{"compound": "TiCu3Zn4", "space_group": "P4/mmm", "system": "manganese-for-copper substitution (Mn_Cu) (site 2 of 3), sublattice concentration 1/12", "method": "BEEF-vdW", "electronic DOS in a window of about ±0.4 eV centered on the Fermi energy [states/eV per atom]": 0.462}